[r2SCAN on HSE06 geometries] baddeleyite (zirconium dioxide), Cu_Zr, charge 0, spin 1/2, about C1 symmetry, nucleus: Zr with 7 O at 2.08 to 2.18 Å, 2.08 Å from the atom with the most spin (remark: not checked against measurements): C_Q(⁹¹Zr) = -39.8 MHz
[r2SCAN on HSE06 geometries] HfZrO4 (HZO) (space group Pc), V_O-V_O associate, polar orthorhombic phase, Hf and Zr in alternate (001) planes, charge -1, spin 1/2, on the O site with 2 Hf and 2 Zr at a mean 2.19 Å and the O site with 2 Hf and 2 Zr at a mean 2.19 Å, about C1 symmetry, nucleus: Zr with 6 O at 2.09 to 2.33 Å, 3.44 Å from the atom with the most spin (remark: not checked against measurements; this charge is never the stable one): C_Q(⁹¹Zr) = -21.3 MHz